TaSrO2 in C2/m; vdW-DF-C09; formation energy from the elements: -2.19 eV atom⁻¹